Relaxed structures from a DFT study of a free-standing (001) film of 5 cation layers cut from tetragonal (P42/nmc) Hf0.5Zr0.5O2; indexed on a 3.6 × 3.6 × 5.2 Å cell, Hf and Zr in alternate planes, bare

They can include metastable forms, forms that only their symmetry keeps from distorting, and reference structures, such as a clean host or a free molecule. Many lattices were held, and may come from another functional. Learned potentials proposed many of the starting structures, and made any amorphous part.

A film (5 Hf, 20 O and 5 Zr atoms), relaxed in r2SCAN+rVV10:
30
Lattice="5.0628 0 0 0 5.0632 0 0 0 26.8" pbc="T T F"
O 2.017 1.169 7.02
O 4.39 3.635 7.241
Hf 0.78 2.395 7.96
Zr 3.18 4.965 8.122
O 4.592 1.16 8.8
O 1.639 3.868 9.069
O 1.94 1.351 9.636
O 4.043 4.038 9.982
Hf 0.509 0.208 10.551
Zr 2.808 2.747 10.891
O 4.314 1.473 11.458
O 1.243 3.811 11.832
O 1.64 1.263 12.265
O 3.656 3.594 12.698
Hf 0.14 2.351 13.214
Zr 2.401 4.89 13.583
O 3.94 1.089 14.127
O 0.859 3.81 14.519
O 1.262 1.296 14.948
O 3.266 4.048 15.38
Hf 4.801 0.221 15.903
Zr 2.019 2.742 16.254
O 3.569 1.508 16.817
O 0.534 3.852 17.154
O 0.882 1.299 17.722
O 2.973 3.669 18.042
Hf 4.421 2.422 18.629
Zr 1.753 4.921 18.904
O 3.25 1.101 19.563
O 0.51 3.634 19.78
